First-principles data

| Compound | Space group | Functional | Shear modulus [GPa] | Young's modulus [GPa] |
|---|---|---|---|---|
| W7O16 | Imm2, No. 44 | r2SCAN+U | 79 | 209 |
| (N2)(N2O4) | P2_1/c, No. 14 | r2SCAN+rVV10 | 3 | 7 |
| LiSr4Tl12 | Im-3m, No. 229 | DFT-r2SCAN | 13 | 35 |
| Zr5Pd5Cu2Au8 | P2/c, No. 13 | DFT-r2SCAN | 53 | 144 |